Crystal & Symmetry & Functional & Heat of formation [eV per atom] \\
\hline
Ag$_3$Se$_4$Si & I$\bar{4}$2m, #121 & r²SCAN+rVV10 & -0.23 \\
anti-Th3P4-type Bi$_3$La$_4$ & - & r²SCAN+rVV10 & -1.13 \\